Computed values

crystal  symmetry  functional  result
ZrBeSi  P63/mmc, #194  r2SCAN  reflectivity for light of wavelength 450 nm 48 %; reflectivity for light of wavelength 550 nm 51 %; reflectivity for light of wavelength 633 nm 52 %; reflectivity for light of wavelength 650 nm 52 %
Yb3GaC  Pm-3m, #221  r2SCAN  ε_1 at 633 nm 4.7; optical dielectric constant (imaginary part, 633 nm) 11
Cs3K2NpF9  P-3m1, #164  r2SCAN+U  size of the spin moment per neptunium atom with spin-orbit interaction included 2.45 μ_B; total m_s (with SOC) 2.87 μB per formula unit
La3Ga4Cl  I4/mcm, #140  r2SCAN  N(E_F) 0.30 per eV per atom